| Compound | Symmetry | System | Method | Remark | Result |
|---|---|---|---|---|---|
| 3C-silicon carbide | F-43m | Si self-interstitial, 3C polytype, charge +3, spin 1/2, about C3v symmetry, nucleus: Si with 4 C at 1.81 to 2.01 Å and 1 Si at 2.40 Å, 2.4 Å from the atom with the most spin, mean of 3 alike | PBEsol on HSE06 geometries | the cell is far too small for this state; the isotropic part lacks core polarization | ²⁹Si Fermi contact term -4.81 MHz; anisotropic HF interaction constant b for ²⁹Si (defined by A∥ = a + 2b) -2.42 MHz |
| AlN (P63mc) with O on 6.25% of the N sites (3.0×10²¹ cm⁻³) | - | periodic array of neutral dopants, at the undoped r2SCAN lattice, no spin-orbit coupling | LAK on r2SCAN geometries | the same calculation in HSE06 missed its lab check; the sampled k-points may miss some valleys | electron optical effective mass 0.566 m_e; intraband plasma frequency 2.71 eV |
| freestanding HfO<sub>2</sub> membrane with (111) faces and 6 cation layers, derived from the polar oIII polymorph (Pca2_1) | - | c-axis polarization, (1×2) surface cell, passivated with 2 OH⁻ at the positive polar face and 2 H⁺ at the negative polar face, 1 Si on Hf sites in a 90 Å² cell, dopants mid-film | PBEsol on r2SCAN+rVV10 geometries | not checked against measurements | dissolution energy of SiO2 (α-cristobalite) with formation of monoclinic HfO<sub>2</sub> 1.976 eV per Si |
| amorphous In-Zn oxide (In:Zn = 1:2) | - | O atom (neighbours In at 2.05 Å (which has 4 O), In at 2.15 Å (5 O), In at 2.27 Å (5 O); 2.35 Å from the defect) at an O vacancy (charge +2; the missing O was bonded to 2 In and 2 Zn; nearest metals Zn at 2.2 Å, In at 2.5 Å, Zn at 2.6 Å, In at 2.6 Å and Zn at 3.3 Å), 1 eV broadening, energy scale calibrated to ZnO's measured peak | r2SCAN with a full core hole | such values missed their lab check; a learned potential made the glass | onset energy of the oxygen K-edge NEXAFS spectrum at the 0.25 Mb level 530.86 eV; center of mass of the O K-edge XAS spectrum between 528 and 548 eV 537.67 eV; energy position of peak 1 of 4 in the O K-edge X-ray absorption near-edge structure 532.4 eV; O K-edge absorption peak energy (2nd of 4 peaks) 535.2 eV; energy position of peak 3 of 4 in the O K-edge absorption spectrum 539.2 eV; energy position of peak 4 of 4 in the O K-edge X-ray absorption near-edge structure 544.2 eV |
| β-Ga<sub>2</sub>O<sub>3</sub>, clean (010) surface | - | ordered monolayer of the carboxylic acid C5H10O2 (R-COOH → RCOO* + H*, R = butyl, H* on a surface anion), Γ = 1.46 molecules nm⁻², 1/cell | rev-vdW-DF2 | this kind of calculation missed its lab check | monolayer thickness (top atom of the uncoated surface to top atom of the molecules, excluding H) 3.5 Å |
| Zr impurity at the Σ7 (321)[-111] symmetric tilt grain boundary of face-centered cubic Rh | - | 1 solute atom per 0.81 nm² | r2SCAN | not checked against measurements; the host has moments that may be an artifact | FS segregation energy with the solute staying at the site exposed by cleavage, substitutional site in bulk Rh as zero (negative = bound) -0.43 eV |
| otherwise H-covered Si(110) | - | reaction C2H4(g) → C2H4* (addition to dangling bonds; one C atom bonds to each site) at two top atoms that face each other across a trough (bare Si and bare Si), 1.25 nm² cell | r2SCAN+rVV10 | this method missed its lab check on barriers; the saddle may be that of another motion | E<sub>a</sub> (relative to the adsorbed state) 0.37 eV; ΔE‡ measured from the infinitely separated reactants -0.37 eV; activation energy of the reverse reaction 2.59 eV |
| ZrSiO4 | I41/amd | Cr on Si's site | r2SCAN with HSE06 band edges | this method missed its lab check | maximum stable charge state, q<sub>max</sub> 2 e; lowest stable net charge -2 e |
| hexagonal palladium silicide | P-62m | vacancy-mediated migration of Cd, occupying the Pd lattice site, associated with a missing Pd atom | optB86b-vdW on r2SCAN geometries | the same calculation in r2SCAN missed its lab check | extrinsic diffusion activation energy (fixed vacancy concentration) 1.17 eV |
| C | Fd-3m | Ga on C's site, charge +1, spin 1, about C3v symmetry, nucleus: Ga with 4 C at 1.76 to 1.82 Å, part of the defect, 1.82 Å from the atom with the most spin | r2SCAN on HSE06 geometries | probably depends on the cell's size; the isotropic part lacks core polarization; in a test radical the isotropic part was over 25% off the all-electron value | isotropic hf interaction constant a of ⁶⁹Ga -101 MHz; ⁶⁹Ga anisotropic hyperfine parameter b (A∥ = a + 2b) -28.0 MHz |
| amorphous Ga-Zn oxide (Ga:Zn = 2:1) | - | O atom (neighbours Ga at 1.79 Å (which has 4 O), Zn at 1.89 Å (4 O), Zn at 1.98 Å (4 O)), defect-free, quenched sample 7, 1 eV broadening, energy scale calibrated to ZnO's measured peak | r2SCAN with half a core hole | not checked against measurements; a learned potential made the glass | cross section at the 1st of 2 maxima in the O K-edge NEXAFS spectrum 1.19 Mb; O K-edge absorption cross section at the 2nd of 2 peaks 0.45 Mb |
| Ru(C6H6)(chd) adsorbed on Al-terminated RuAl(100) precovered with 16.1 H per nm² | - | 1.61 nm² cell, chd: 1,3-cyclohexadiene | r2SCAN+rVV10//rev-vdW-DF2 | the same calculation in rev-vdW-DF2 missed its lab check on clean surfaces; it binds differently on the clean surface | ΔΔE_ads vs. clean surface (positive = weaker binding) -1.30 eV |
| oxygen vacancy (V_O) in the vicinity of the β-Ga<sub>2</sub>O<sub>3</sub>(010)/amorphous SiO<sub>2</sub> interface | - | 5.8 Å into the amorphous SiO2 from interface 1, at a site bonded to 2 Si, Fermi level at the VBM of β-Ga2O3, against O2 molecules | r2SCAN | one site in one model; not checked against measurements | formation energy (q = +1) 4.66 eV; formation energy (q = 0) 5.60 eV |
| α-Al<sub>2</sub>O<sub>3</sub>(0001) chlorinated to 5.1 terminal Cl and 5.1 bridging OH per nm² | - | Si atom (in SiH3; bonded to 3 H, and to 3 O of the surface) of the adsorbed product of the step O-H* + SiH3(NiPr2) → O-SiH3* + HNiPr2, surface concentration Γ = 0.73 nm⁻² | HSE06 ΔSCF on r2SCAN+rVV10 geometries | its lab check passed, but had no case like this; the product may have lower forms | E<sub>B</sub>(Si 2p3/2) (adsorbate-free surface E<sub>vac</sub> = 0, calibrated to one experimental line) 108.48 eV |
| rutile titanium dioxide | - | Ru atom occupying a Ti lattice site, charge +1, spin 3/2, about D2h symmetry, nucleus: Ti with 6 O at 1.90 to 2.00 Å, 3.01 Å from the atom with the most spin, mean of 2 alike | PBEsol on HSE06 geometries | - | site spin magnetisation (Voronoi-cell integration) 0.012 electrons |
| tetragonal GaAlSb<sub>2</sub> | P-4m2 | Ti atom occupying a Ga lattice site, atomically ordered alloy | r2SCAN+rVV10 with HSE06 band edges | this method missed its lab check | maximum stable charge state, q<sub>max</sub> 1 e; lowest stable net charge -1 e |
| N_O near the SiO<sub>2</sub>/Al<sub>0.25</sub>Ga<sub>0.75</sub>N heterointerface on the polar faces | - | interface 2, Al<sub>0.25</sub>Ga<sub>0.75</sub>N (000-1) (N face)/amorphous SiO<sub>2</sub>, d = 2.5 Å into the SiO<sub>2</sub>, site bonded to 2 Si atoms | HSE06 | one site in one model; this method missed its lab check | effective correlation energy U_eff at charge state 0 0.99 eV |
| polar orthorhombic (Pca21) Hf<sub>0.5</sub>Zr<sub>0.5</sub>O<sub>2</sub> with Sc on 9.38% of the cation sites and V on 9.38% of the cation sites | - | zero stress, single Hf<sub>13</sub>Zr<sub>13</sub>Sc<sub>3</sub>V<sub>3</sub>O<sub>64</sub> SQS, homogeneous polarization switching via the tetragonal phase | r2SCAN+rVV10 | - | mean anion shift relative to the cation sublattice 0.461 Å; mean effective charge of an anion over its switching displacement -1.99 e |
| baddeleyite-type hafnia | - | pair made of an In atom occupying a Hf lattice site and the H interstitial, charge -1, spin 1/2, about C1 symmetry, nucleus: Hf with 7 O at 2.04 to 2.26 Å, 5.65 Å from the atom with the most spin | HSE06 | hardly checked against measurements for such a metal; this charge is never the stable one; the orbital term is left out, and may be large; the isotropic part lacks core polarization | ¹⁷⁷Hf Fermi contact hyperfine interaction 16.5 MHz; ¹⁷⁷Hf anisotropic hyperfine parameter b (A∥ = a + 2b) -0.40 MHz |
| cubic aluminum phosphide | F-43m | under uniaxial tension along [110], all other stress components relaxed | r2SCAN | - | transverse strain along [001] at 15% tensile strain -8.4 %; transverse strain along [001] at 17.5% tensile strain -10.0 %; transverse strain along [001] at 20% tensile strain -11.7 %; transverse strain along [001] at 22.5% tensile strain -13.4 %; transverse strain along [001] at 25% tensile strain -15.3 %; transverse strain along [001] at 27.5% tensile strain -17.7 % |
| amorphous multicomponent oxide with In, Ga and Zn cations in a mole ratio of 1:3:2 | - | Ga atom (bonded to 4 O; 1.93 Å from the defect) at an O vacancy (charge +2; the missing O was bonded to 2 Ga and 1 Zn; nearest metals Ga at 1.9 Å, Zn at 2.1 Å, Ga at 2.6 Å, Ga at 3.2 Å and Zn at 3.3 Å) | r2SCAN | such values missed their lab check; a learned potential made the glass | ⁷¹Ga quadrupolar coupling constant C_Q 31.6 MHz; quadrupolar asymmetry 0.43 |
| thermal ALD of Ru on Ru(10-11) from Ru(acac)3, then NH3 | - | doses: 10 Pa for 2 s then 100 Pa for 10 s, with 5 s purges, acac: acetylacetonate | a mean-field microkinetic model on rev-vdW-DF2 (worse than guessing on published processes) | this model missed its lab check; the precursor already loosens a ligand as it lands; the model has no sink for the precursor's carbon, so any that stays limits growth; rests on which adsorbates are assumed to crowd each other; the precursor may go on decomposing, so the real window may end far lower; the film may be impure | ALD window lower temperature limit, 50–400 °C scan 350 °C |
| bimolecular gas-phase exchange NiCl<sub>2</sub> + SiH<sub>2</sub>Cl<sub>2</sub> → NiHCl + SiHCl<sub>3</sub> | - | - | transition-state theory with Eckart tunneling on ωB97M-V//ωB97X-D3(BJ) (ωB97X-V for some structures) | not checked against measurements | log10 of the ratio of reaction rate to collision rate at 100 °C in the high-pressure limit -9.5; log10 of the ratio of reaction rate to collision rate at 200 °C in the high-pressure limit -8.5; log10 of the ratio of reaction rate to collision rate at 300 °C in the high-pressure limit -7.8; log10 of the ratio of reaction rate to collision rate at 400 °C in the high-pressure limit -7.3 |
| indium interstitial close to the amorphous Al<sub>2</sub>O<sub>3</sub>/amorphous InGaZn<sub>4</sub>O<sub>7</sub> interface | - | 1.6 Å from interface 2 on the a-InGaZn<sub>4</sub>O<sub>7</sub> side, q = +3: 5 O neighbours, q = +1: 4 O + 1 Zn neighbours | TASK | one site in one model; shallow levels aren't counted; includes a wider rearrangement of the stack; the defect moves or rebonds away from this site; its depth differs with its charge | most stable defect charge state with the Fermi energy at the amorphous InGaZn<sub>4</sub>O<sub>7</sub> valence-band edge 3 e; stable charge state with the Fermi level at the conduction band minimum of a-InGaZn<sub>4</sub>O<sub>7</sub> 1 e |
| amorphous multicomponent oxide with In, Ga and Zn cations in a mole ratio of 2:3:1 | - | O atom (bonded to 1 In and 2 Ga; to 2 In and 2 Ga without the defect; 2.33 Å from the defect) at an O vacancy holding one H (charge -1; as H on metal; the missing O was bonded to 2 In and 2 Ga; nearest metals Ga at 1.8 Å, In at 2.4 Å, Ga at 2.5 Å, In at 3.1 Å and In at 3.3 Å) | r2SCAN | such values missed their lab check; a learned potential made the glass; it may ionize in a larger cell; metals trap two of the electrons, and in HSE06 such forms are almost never as stable as charge +1 | electric quadrupole coupling constant C_Q of the O-17 nucleus 4.84 MHz; quadrupolar asymmetry 0.35 |
| alpha-quartz germania | - | vacant Ge site, total spin moment of 0 μB in the -2 charge state and 1 μB in the -3 charge state, with a metastable structure in the -2 charge state | r2SCAN | a lower electronic state was found; one charge is never the lowest (negative U); an unsure charge correction; such energies were too low in their lab check | vertical photoionisation energy for electron release from charge state -3 3.64 eV; vertical optical emission energy, defect to valence band, charge -3 before capture 0.58 eV |
| polar orthorhombic (Pca21) HfO<sub>2</sub> with Al on 3.12% of the cation sites and P on 3.12% of the cation sites | - | 0 GPa, Hf<sub>30</sub>AlPO<sub>64</sub> quasirandom supercell, single configuration | LDA | a more distorted form of the stress-free polar phase is lower | average low-frequency dielectric constant at constant strain 21.8; ε<sub>aa</sub>(0) at fixed strain, a being the long axis 19.0; ε<sub>22</sub>(0), electronic plus ionic, at fixed strain 23.5; static dielectric constant parallel to the polarization axis c at constant strain 23.0 |
| zinc-blende cadmium telluride | - | pair made of an In atom occupying a Cd lattice site and the H interstitial, charge 0, C3v symmetry, local vibrational mode: the 2nd highest of 3, a bend or wag of H across its bond to In, 2-fold degenerate | r2SCAN | - | harmonic wavenumber 561 cm^-1; vibrational wavenumber in the harmonic approximation using a cell with 64 sites and a single k point 565 cm^-1; harmonic frequency with the defect's H replaced by D 399 cm^-1 |
| freestanding ZrO<sub>2</sub> membrane with (111) faces and 6 cation layers, derived from the polar oIII polymorph (Pca2_1) | - | P along [001], 1×2 supercell, 2 each of OH⁻ on the (+) polar surface and H⁺ on the (−) polar surface, Zr-site doping with 2 Y plus 1 O vacancy per 92 Å² supercell, Y in cation layer 1 counted from the (−) surface | one-shot HSE06 on r2SCAN+rVV10 orbitals and geometries | not checked against measurements; includes a lasting rearrangement of the host; sensitive to the arrangement of H; the k-mesh can miss a band edge | ionization energy (IE) of the surface toward which the polarization points 7.25 eV; IE of the P⁻ face 6.58 eV; electron affinity E<sub>vac</sub> − E<sub>C</sub> on the side with positive bound polarization charge 1.85 eV; E<sub>vac</sub> − E<sub>CBM</sub> at the negative polar face 1.18 eV; theoretical energy gap (counting any surface states) 5.40 eV |
| B-Ta2O5 | C2/c | Pt on Ta's site | G0W0 from r2SCAN + r2SCAN relaxation energies | spin-orbit coupling matters here, and is left out; less sure for a partly filled d or f shell; an unsure finite-size correction; the host's gap is unsure; not converged with the cell's size; not checked against measurements | transition level (-3/-5) above E<sub>v</sub> 4.51 eV |
| C-type yttria | - | F atom occupying an O lattice site, spin state with total moment 0 μB for defect charge +1 and 1 μB for defect charge 0 | r2SCAN | from an extrapolated curve; such values missed their lab check | Franck–Condon energy E<sub>FC</sub> in final charge state 0, from the ground-state geometry of initial charge state +1 1.16 eV; Huang-Rhys parameter for charge state 0, from the relaxed geometry of charge state +1 31 |
| orthorhombic titanium disilicide | Fddd | Ta randomly substituted for Ti, 36% of Ti sites, equivalent to 11.9 per 100 total lattice sites | LDA on PBEsol geometries | - | electronic density of states at the Fermi energy, N(E<sub>F</sub>) 0.19 states/(eV atom) |